Calculated properties

Crystal  Space group  Functional  Bulk modulus [GPa]
Ni2VPO7  Cm  PBEsol  140
ordered GaTa0.5Nb0.5O4  P2  SevenNet-0+D3(BJ) (machine-learned potential)  190
Sc2Se3  C2/m  PET-OMat-S (machine-learned potential)  49
rock-salt ScP  Fm-3m  r2SCAN  102
Ga2AlP2Sb  P3m1  PET-MAD-S 1.6 (machine-learned potential)  67
ordered Sn0.125Si0.875  Amm2  PBEsol  83
CaMgPd2Zn  I-4m2  PET-MAD-S 1.6 (machine-learned potential)  70
EuIr3B2  P6/mmm  PET-OMat-S (machine-learned potential)  226